Ni(CH3C(O)CHC(CH2)O)* on Al-terminated NiAl(100) | rev-vdW-DF2 | minimum adsorbate–surface Ni–Al distance 2.32 Å | shortest adsorbate-surface Ni-Ni bond length 2.73 Å | minimum adsorbate–surface C–Al distance 2.16 Å | minimum adsorbate–surface O–Al distance 1.86 Å | adsorbate Ni–C bond length 2.18 Å | maximum C–C bond distance in the adsorbate 1.53 Å